First-principles data

Calculations on Ti2Ta2C3 in R-3m, #166 (rich: C) with r²SCAN yield a surface energy of the lowest termination of the easiest face at the C-rich limit of 2.19 J/m² and a work function of the lowest termination of the easiest face at the C-rich limit of 4.37 eV.